elementary step CH3OH* → CH3O* + H* on F-covered Ir(111) with 13.6 preadsorbed F atoms per nm², 1.03 nm² cell / RPBE//rev-vdW-DF2 (remark: any barrier to entering the layer is left out) / energy of the transition state relative to the gas-phase reactant 0.86 eV
the gas-phase dissociation ZrCp(OH)2 → ZrCp(OH) + OH / B2GP-PLYP-D3(BJ)//ωB97X-D3(BJ) (remark: not checked against measurements) / bond dissociation energy at 0 K 5.48 eV
a shorted capacitor of polar (Pca21) Hf0.5Zr0.5O2 (001) between W(110) electrodes, 8 cation planes thick, ordered alloy, bcc W strained to fit the film, abrupt single-domain model, polarization counted from cubic fluorite, with 1/2 O added and 1/2 H added for each outermost cation at its top interface, polarized away from the top interface / PBEsol with a finer k-mesh on r2SCAN+rVV10 geometries (remark: the same calculation in HSE06 missed its lab check) / electron barrier (interface that the polarization points away from) 1.41 eV / electron barrier (interface that the polarization points toward) 1.62 eV / hole barrier (interface that the polarization points away from) 2.63 eV / hole barrier (interface that the polarization points toward) 2.42 eV
amorphous In-Ga-Zn-O (In:Ga:Zn = 2:3:1), O atom (bonded to 1 In and 2 Ga; 2.12 Å from the defect) at an O vacancy (charge +2; the missing O was bonded to 1 In, 2 Ga and 1 Zn; nearest metals Ga at 1.9 Å, Ga at 2.2 Å, Zn at 2.3 Å, In at 2.7 Å and Ga at 3.0 Å) / HSE06 on r2SCAN geometries (remark: such values missed their lab check; a learned potential made the glass) / quadrupole coupling C_Q of ¹⁷O 6.45 MHz
an isolated pair of neutral Fe and Ta atoms, lowest electronic state found, relative to the separate atoms / scalar-relativistic Hartree-Fock (remark: not checked against measurements; lacks spin-orbit coupling, which matters here) / interaction energy (1 Å apart) 127.6 eV / interaction energy (1.1 Å apart) 77.26 eV / interaction energy (1.2 Å apart) 47.92 eV / interaction energy (1.3 Å apart) 30.92 eV / interaction energy (1.4 Å apart) 20.51 eV / interaction energy (1.5 Å apart) 14.12 eV
gas-phase dissociation SiHMe2Cl⁻ → SiHMe2⁻ + Cl / ωB97M-V//ωB97X-D3(BJ) (remark: not checked against measurements; the ion is at best metastable) / dissociation energy at 0 K 3.24 eV
N1 Zr1 (No. 225), freestanding 0.69 nm (100) film, 3 atomic layers / PBEsol on rescaled r2SCAN geometries / density of states at the Fermi level 0.336 states/(eV atom)
cleavage of adsorbed SiBrCH3 into adsorbed SiCH3 and one Br adatom on the Si-terminated (021) face of TiSi2 in the C49 structure (lattice constants ordered a < c < b) / harmonic transition-state theory on optB88-vdW//rev-vdW-DF2 (remark: the same calculation in rev-vdW-DF2 missed its lab check on barriers; the saddle is mainly another motion than the bond's breaking) / log10 of the forward rate constant in s⁻¹ (200 °C) 9.1 / log10 of the forward rate constant in s⁻¹ (300 °C) 9.6 / log10 of the forward rate constant in s⁻¹ (400 °C) 10.0 / log10 of the backward rate constant in s⁻¹ (300 °C, per site at unit coverages) 4.3
Al3Hf (I4/mmm), Al-Hf divacancy, D022 structure / r2SCAN meta-GGA (remark: this method missed its lab check on diffusion in compounds) / migration barrier (in the basal plane) 1.49 eV / activation energy of diffusion, formation plus migration (in the basal plane, stoichiometric crystal at 300 °C) 5.43 eV
W at the coincidence interface of Rh(111) with N-terminated TiN(111), one solute atom per 1.00 nm², matched at 16:13 surface cells, rotated by 13.9°, TiN strained by -0.4% and -0.4% / DFT (PBEsol) (remark: the same calculation in r2SCAN missed its lab check; an idealized interface, with no sites tried inside the TiN) / Rice-Wang change in the work of separation per solute atom (negative if embrittling) (solute on the TiN fracture surface) 0.43 eV
*MoF5 + *Al → *MoF4 + *AlF on Mo(110) / rev-vdW-DF2 (remark: this method missed its lab check; only an estimate, as no saddle converged) / activation barrier from the separately adsorbed reactants 0.35 eV
Rh (Fm-3m), in biaxial tension in (110), equal strains in the plane, free along its normal / r2SCAN meta-GGA (remark: run without spin, though a magnetic state lies lower at the highest stress; past the first instability in r2SCAN) / distance between the Rh-Rh neighbours that the load stretches most (at 10% biaxial strain) 2.956 Å / distance between the Rh-Rh neighbours that the load stretches most (at 12% biaxial strain) 3.010 Å / distance between the Rh-Rh neighbours that the load stretches most (at 14% biaxial strain) 3.063 Å / distance between the Rh-Rh neighbours that the load stretches most (at 16% biaxial strain) 3.117 Å / distance between the Rh-Rh neighbours that the load stretches most (at 18% biaxial strain) 3.171 Å